Calculated properties

Q: What does r²SCAN give for Ge2In3La3Ni(10-10) surface (P-62m) (12.9-Å-thick slab)?
A: The average nearest-neighbor distance is 2.889 Å, the extent of the slab's atomic coordinates along the surface normal is 11.55 Å and the shortest nearest-neighbor distance is 2.779 Å.

Q: What does r²SCAN give for FeNi2Pt(1 0 0) surface (I-4m2) (5.4-Å-thick slab)?
A: The average nearest-neighbor distance is 2.538 Å, the extent of the slab's atomic coordinates along the surface normal is 3.626 Å and the shortest nearest-neighbor distance is 2.523 Å.

Q: What does r²SCAN give for GaSb(0001) surface (R-3m) (14.2-Å-thick slab)?
A: The average nearest-neighbor distance is 2.577 Å, the extent of the slab's atomic coordinates along the surface normal is 11.20 Å and the shortest nearest-neighbor distance is 2.511 Å.

Task: estimate the GGA-PBEsol result for the (110) surface of ErCu2In (Fm-3m) (4.6 Å film).
Answer: average nearest-neighbor distance 2.684 Å, extent of the slab's atomic coordinates along the surface normal 3.060 Å and shortest nearest-neighbor distance 2.637 Å

Q: What does HSE give for F6PbZr(1 1 0) surface (Cmme) (9.3-Å-thick slab)?
A: The average nearest-neighbor distance is 2.088 Å, the extent of the slab's atomic coordinates along the surface normal is 8.760 Å and the shortest nearest-neighbor distance is 1.951 Å.

Task: estimate the r²SCAN result for Sc4Zr(1 1 0) surface (I4/m) (5.1-Å-thick slab).
Answer: average nearest-neighbor distance 3.066 Å, extent of the slab's atomic coordinates along the surface normal 3.842 Å and shortest nearest-neighbor distance 3.045 Å

Task: estimate the GGA-PBEsol result for the (110) surface of Zr5Zn4Ga (P4/mmm) (8.7 Å film).
Answer: average nearest-neighbor distance 2.821 Å, extent of the slab's atomic coordinates along the surface normal 6.811 Å and shortest nearest-neighbor distance 2.796 Å

Q: What does r²SCAN give for the (11-20) surface of InBi (P63mc) (9.5 Å film)?
A: The average nearest-neighbor distance is 2.901 Å, the extent of the slab's atomic coordinates along the surface normal is 7.687 Å and the shortest nearest-neighbor distance is 2.888 Å.

Task: estimate the r²SCAN result for Ga2IrPdSr(1 0 0) surface (P4/nmm) (4.3-Å-thick slab).
Answer: average nearest-neighbor distance 2.582 Å, extent of the slab's atomic coordinates along the surface normal 2.764 Å and shortest nearest-neighbor distance 2.393 Å

Q: What does r²SCAN give for the (110) surface of ScIrCoIn (F-43m) (6.7 Å film)?
A: The average nearest-neighbor distance is 2.593 Å, the extent of the slab's atomic coordinates along the surface normal is 4.948 Å and the shortest nearest-neighbor distance is 2.451 Å.

Task: estimate the r²SCAN result for Cu2La3(1 0 1) surface (I4/mmm) (3.6-Å-thick slab).
Answer: average nearest-neighbor distance 2.965 Å, extent of the slab's atomic coordinates along the surface normal 2.665 Å and shortest nearest-neighbor distance 2.893 Å

Q: What does GGA-PBEsol give for a (100) surface slab of Co4MnNi4 (thickness ≈ 11 Å, indices referred to the ordered cell, Fe substituted for the outermost Ni)?
A: The average nearest-neighbor distance is 2.403 Å, the vertical distance between the top and bottom atoms is 9.915 Å and the nearest-neighbour separation between a substitutional atom and the host film is 2.400 Å.

Task: estimate the GGA-PBEsol result for a (10-10) surface slab of EuMg2 (approx. thickness 11 Å, Y instead of the outermost Eu).
Answer: average nearest-neighbor distance 3.164 Å, vertical distance between the top and bottom atoms 9.008 Å and nearest-neighbour separation between a substitutional atom and the host film 3.283 Å

Task: estimate the r²SCAN result for MoSnTi(1 1 0) surface (I4/mmm) (6.7-Å-thick slab).
Answer: average nearest-neighbor distance 2.713 Å, extent of the slab's atomic coordinates along the surface normal 4.784 Å and shortest nearest-neighbor distance 2.569 Å

Q: What does r²SCAN give for r-Al2Ti(0 0 1) surface (6.0-Å-thick slab)?
A: The average nearest-neighbor distance is 2.733 Å, the extent of the slab's atomic coordinates along the surface normal is 4.154 Å and the shortest nearest-neighbor distance is 2.698 Å.

Task: estimate the rVV10 result for a two-dimensional crystal of MoSeTe3V (C2/m) (4-layer slab).
Answer: average nearest-neighbor distance 2.620 Å, vertical distance between the top and bottom atoms 24.16 Å and mean layer spacing 6.813 Å